Calculated properties

| Crystal | Case | Method | Remark | r(Ru-H) [Å] | Minimum bond distance r_min(Ru–Ru) [Å] | Largest bond length d(Ru–Ru) [Å] | Ru–C(ads) bond length [Å] |
|---|---|---|---|---|---|---|---|
| Ru(0001)-(2×2) with 0.25 ML of O in hcp sites | surface Ru atom (bonded to H and 9 Ru, and to C of the adsorbate; 1.2 Å below the adsorbate-free surface's top heavy atom) beside the adsorbed product of the step Ru(EtCp)2 → C14H17Ru* + H* (Ru(EtCp)2 dissociates at a C-H bond of an ethyl's CH3), 0.99 nm⁻² coverage | r2SCAN+rVV10 | the product may have lower forms | 2.06 | 2.59 | 2.72 | 2.50 |